Calculated properties

## Ag2CrSe2F in Pmmn, spins alternating (010) planes
WC results
largest spin moment on one atom: 3.165 μB

## Ge<sub>5</sub>SnS<sub>5</sub>Se in P3m1, #156, pressure: 3 GPa
r2SCAN results
calculated band gap: 0.2 eV

## KAsTi<sub>2</sub>O<sub>6</sub> in Amm2, #38, pressure: 6 GPa
r2SCAN results
lattice constant a: 7.596 Å
lattice constant b: 5.415 Å
lattice constant c: 5.653 Å
density: 4.367 g/cm³
mean distance to the nearest neighbour: 1.914 Å
mean distance from the Ti site to its 6 nearest neighbours: 1.966 Å

## Pb2MgSbP in Cmc21
PBEsol results
calculated band gap: 0.2 eV